Task: estimate the r²SCAN-D4/SMD//B3LYP-D4 result for the cleavage of the Si–Br bond in the Si(SiH3)3–Br cluster model of halogen-etched silicon by OH⁻ in aqueous solution (1 further explicit water, etchant at 1 mol/L, direct path with no adduct) (remark: this method missed its lab check; with so few waters the separated reactants lie too high, so the etchant seems too reactive).
Answer: relative Gibbs energy of the pre-reactive complex (25 °C, separated reactants as zero) 29.2 kJ/mol and ΔGPC relative to isolated reactants (T = 25 °C) -115.7 kJ/mol

Q: What does PBE0-D3(BJ)/SMD//B3LYP-D4 give for the aqueous cleavage of the Si-N bond of Si(CH3)2(NH2)-NHSiH3 (a cluster model of SiCN) by two HF (3 further explicit waters, etchant at 1 mol/L, its parts already together, associative path) (remark: this method missed its lab check)?
A: The relative Gibbs energy of the pre-reactive complex (25 °C, separated reactants as zero) is -24.8 kJ/mol, the G(TS1) − G(separated reactants) for Si–F bond formation with H transfer at 25 °C is 13.6 kJ/mol, the ΔG of the first intermediate (adduct) vs. separated reactants at 25 °C is -26.0 kJ/mol, the Gibbs free energy change from the isolated reactants to the second transition state (involving 2 H transfers) at 25 °C is -10.4 kJ/mol, the Gibbs free energy change from the separated reactants to the second intermediate, an adduct, at 25 °C is -32.2 kJ/mol and the Gibbs free energy change from the isolated reactants to transition state 3 (silicon–nitrogen bond scission) at 25 °C is -7.4 kJ/mol.

Q: What does LC-ωPBE-D3(BJ)/SMD//B3LYP-D4 give for the aqueous oxidation of the Si-Si bond of SiH(OH)2-SiH3 (a cluster model of silicon) by H2O2 with NH3 (3 further explicit waters, etchant at 1 mol/L, its parts already together, multistep oxidation) (remark: this method missed its lab check)?
A: The relative Gibbs energy of the pre-reactive complex (25 °C, separated reactants as zero) is 21.4 kJ/mol, the free energy of the Si–O bond-forming transition state TS1 relative to the isolated reactants at 25 °C is 46.6 kJ/mol, the Gibbs free energy of the intermediate (adduct) relative to the separated reactants at 25 °C is 34.2 kJ/mol, the ΔG(isolated reactants → TS2) at 25 °C (Si-O formation, Si-Si and O-O cleavage and 2 H transfers in TS2) is 65.1 kJ/mol and the ΔGPC relative to isolated reactants (T = 25 °C) is -524.3 kJ/mol.

Q: What does r²SCAN-D4/SMD//B3LYP-D4 give for the aqueous oxidation of the Ge-Ge bond of GeH2(OH)-GeH3 (a cluster model of germanium) by H2SO5 (3 further explicit waters, etchant at 1 mol/L, its parts already together, multistep oxidation) (remark: this method missed its lab check)?
A: The relative Gibbs energy of the pre-reactive complex (25 °C, separated reactants as zero) is 1.9 kJ/mol, the free energy of the Ge–O bond-forming transition state TS1 relative to the isolated reactants at 25 °C is 29.7 kJ/mol, the ΔG of the first intermediate (adduct) vs. separated reactants at 25 °C is 19.4 kJ/mol, the Gibbs free energy of the second transition state (H transfer) relative to the separated reactants at 25 °C is 15.5 kJ/mol, the Gibbs free energy change from the separated reactants to the second intermediate, an adduct, at 25 °C is 9.7 kJ/mol and the Gibbs energy of the third transition state relative to the separated reactants (2 Ge-O bonds form, Ge-Ge breaks, O-O breaks and H transfer, 25 °C) is 59.1 kJ/mol.

Q: What does PBE0-D3(BJ)/SMD//B3LYP-D4 give for the aqueous cleavage of the Si-N bond of Si(NH2)F2-NHSiH3 (a cluster model of silicon nitride) by HF with HCl (3 further explicit waters, etchant at 1 mol/L, its parts already together, associative path) (remark: this method missed its lab check)?
A: The relative Gibbs energy of the pre-reactive complex (25 °C, separated reactants as zero) is 5.0 kJ/mol, the free energy of the Si–F bond-forming transition state TS1 relative to the isolated reactants at 25 °C is 12.7 kJ/mol, the ΔG of the first intermediate (adduct) vs. separated reactants at 25 °C is -40.1 kJ/mol, the Gibbs free energy change from the isolated reactants to the second transition state (involving 2 H transfers) at 25 °C is -35.7 kJ/mol, the Gibbs free energy change from the separated reactants to the second intermediate, an adduct, at 25 °C is -42.0 kJ/mol and the G(INT3, adduct) − G(separated reactants) at 25 °C is -99.8 kJ/mol.

Task: estimate the LC-ωPBE-D3(BJ)/SMD//B3LYP-D4 result for the Si-Si bond oxidation of SiH3-SiH3 (silicon cluster model) by HO2⁻ in aqueous solution (no further explicit waters, etchant at 1 mol/L, multistep oxidation) (remark: this method missed its lab check; with so few waters the separated reactants lie too high, so the etchant seems too reactive).
Answer: relative Gibbs energy of the pre-reactive complex (25 °C, separated reactants as zero) 24.3 kJ/mol, free energy of the Si–O bond-forming transition state TS1 relative to the isolated reactants at 25 °C 33.0 kJ/mol, free energy of INT1 (bond still intact) relative to isolated reactants at 25 °C -0.5 kJ/mol, relative free energy of the second TS (reference: separated reactants), new Si–O bond forming as an Si–O bond breaks, 25 °C 26.7 kJ/mol, Gibbs free energy change from the separated reactants to the second intermediate, an adduct, at 25 °C -1.0 kJ/mol and Gibbs energy of the third transition state relative to the separated reactants (Si-O forms, Si-Si breaks and O-O breaks, 25 °C) 37.9 kJ/mol

Q: What does ωB97M-V/C-PCM//B3LYP-D4 give for the cleavage of the Si-N bond in SiF3-N(SiH3)2 (a Si3N4 model cluster) by aqueous F⁻ (4 further explicit waters, etchant at 1 mol/L, associative path) (remark: this method missed its lab check)?
A: The relative Gibbs energy of the pre-reactive complex (25 °C, separated reactants as zero) is 32.4 kJ/mol, the ΔG of the first intermediate (adduct) vs. separated reactants at 25 °C is -34.3 kJ/mol, the ΔG(separated reactants → transition state 2) for forming the Si–O bond at 25 °C is -12.2 kJ/mol, the Gibbs free energy change from the separated reactants to the second intermediate, an adduct, at 25 °C is -25.9 kJ/mol, the G_rel of the 3rd TS (3 H transfers, T = 25 °C, separated reactants as reference) is 24.3 kJ/mol and the G(INT3, adduct) − G(separated reactants) at 25 °C is -39.2 kJ/mol.

Task: estimate the PBE0-D3(BJ)/SMD//B3LYP-D4 result for Si-H oxidation of SiH(OH)2-H by HO2⁻(aq) (3 further explicit waters, etchant at 1 mol/L, multistep oxidation) (remark: this method missed its lab check).
Answer: relative Gibbs energy of the pre-reactive complex (25 °C, separated reactants as zero) -16.5 kJ/mol, free energy of the Si–O bond-forming transition state TS1 relative to the isolated reactants at 25 °C 22.9 kJ/mol, Gibbs free energy of the intermediate (adduct) relative to the separated reactants at 25 °C 1.0 kJ/mol, ΔG(TS2) vs. separated reactants (O–H formation, Si–H and O–O scission, H transfer, 25 °C) 38.2 kJ/mol and ΔGPC relative to isolated reactants (T = 25 °C) -448.3 kJ/mol

Task: estimate the r²SCAN-D4/SMD//B3LYP-D4 result for the aqueous cleavage of the Ge-Si bond of Ge(SiH3)(OH)F-SiH3 (a cluster model of SiGe) by F⁻ (3 further explicit waters, etchant at 1 mol/L, associative path) (remark: this method missed its lab check).
Answer: relative Gibbs energy of the pre-reactive complex (25 °C, separated reactants as zero) 17.6 kJ/mol, ΔG of the first intermediate (adduct) vs. separated reactants at 25 °C 8.9 kJ/mol, relative free energy of the second TS (reference: separated reactants), Ge–O bond forming as the Ge–Si bond breaks, 25 °C 127.0 kJ/mol, Gibbs energy of the 2nd intermediate with respect to the infinitely separated reactants at 25 °C (bond ruptured, new group attached to the centre) 116.6 kJ/mol, relative Gibbs energy of the third transition state (hydrogen transfer, 25 °C, separated reactants = 0) 110.9 kJ/mol and ΔGPC relative to isolated reactants (T = 25 °C) -22.8 kJ/mol

Task: estimate the LC-ωPBE-D3(BJ)/SMD//B3LYP-D4 result for HF2⁻-mediated Ti–O bond scission in the TiO2 model cluster Ti(OH)2F-OTi(OH)3 in water (3 further explicit waters, etchant at 1 mol/L, a path on which the metal first binds the new group) (remark: this method missed its lab check; includes the metal's uptake of water; the metal may hold too few waters; forms with a further bridge, which can be much lower, were left out).
Answer: relative Gibbs energy of the pre-reactive complex (25 °C, separated reactants as zero) 0.0 kJ/mol, free energy of the Ti–F bond-forming transition state TS1 relative to the isolated reactants at 25 °C 10.9 kJ/mol, ΔG(separated reactants → transition state 2) for forming the Ti–F bond at 25 °C -16.1 kJ/mol and Gibbs free energy change from the isolated reactants to transition state 3 (titanium–oxygen bond scission) at 25 °C -9.9 kJ/mol

Q: What does LC-ωPBE-D3(BJ)/SMD//B3LYP-D4 give for W-O bond breaking by F⁻(aq) in WO3 modeled as a WO2(OH)-OWO2OH cluster (4 further explicit waters, etchant at 1 mol/L, a path on which the metal first binds the new group) (remark: this method missed its lab check; includes the metal's uptake of water; the metal may hold too few waters; forms with a further bridge, which can be much lower, were left out)?
A: The relative Gibbs energy of the pre-reactive complex (25 °C, separated reactants as zero) is -60.4 kJ/mol, the G(TS1) − G(separated reactants) for W–F bond formation with H transfer at 25 °C is -40.1 kJ/mol, the Gibbs free energy of the first intermediate (bond intact, new non-water ligand on the metal) relative to the separated reactants at 25 °C is -90.7 kJ/mol, the Gibbs free energy of the second transition state (H transfer) relative to the separated reactants at 25 °C is -51.1 kJ/mol, the Gibbs free energy of the second intermediate (bond intact, new non-water ligand on the metal) relative to the separated reactants at 25 °C is -72.1 kJ/mol and the Gibbs free energy change from the isolated reactants to transition state 3 (tungsten–oxygen bond scission) at 25 °C is -53.9 kJ/mol.

Q: What does ωB97M-V/SMD//B3LYP-D4 give for the aqueous cleavage of the Ga-O bond of Ga(OH)2(H2O)-OIn(OH)2(H2O) (a cluster model of an oxide of In, Ga, Zn or Sn, such as IGZO or ITO) by H2O2 (keeping its O-O bond) (3 further explicit waters, etchant at 1 mol/L, a path on which the metal first binds the new group) (remark: this method missed its lab check; includes the metal's uptake of water; the metal may hold too few waters; forms with a further bridge, which can be much lower, were left out)?
A: The relative Gibbs energy of the pre-reactive complex (25 °C, separated reactants as zero) is -47.4 kJ/mol, the G(TS1) − G(separated reactants) for Ga–O bond formation with H transfer at 25 °C is -29.9 kJ/mol, the ΔG of the intermediate vs. separated reactants (bond intact, new ligand other than H2O on the metal, 25 °C) is -42.6 kJ/mol, the Gibbs free energy of TS2 (Ga–O bond cleavage) relative to the separated reactants at 25 °C is -8.2 kJ/mol and the ΔGPC relative to isolated reactants (T = 25 °C) is -27.0 kJ/mol.